{"formula": "Cs2Pb2S3", "sg": "R-3m", "xc": "HSE06 hybrid DFT", "calculated E_g [eV]": 1.32}